First-principles data

[r2SCAN] Ac₂IF₅ in Immm: nearest neighbours (Ac–F) = 2.37 Å, nearest neighbours (I–F) = 3.55 Å
[r²SCAN+U] NpCrBa₂O₆ in Fm3̄m: electrons per atom (filled shells, Ba 5p) = 5.9, band centre from the valence band top (filled shells, Ba 5p) = -11.96 eV, electrons per atom (filled shells, Cr 3d) = 4.1, band centre from the valence band top (filled shells, Cr 3d) = -2.65 eV, electrons per atom (filled shells, Np 6d) = 1.7, band centre from the valence band top (filled shells, Np 6d) = -4.11 eV
[r2SCAN] Hf₆Ge₂B in P6̄2m: states at Fermi level with spin-orbit coupling = 0.42 per eV per atom
[r2SCAN] Al₁₁NaO₁₇ in R3m: hole mass (in the ab plane) = 17 m_e, hole mass (along c) = 24 m_e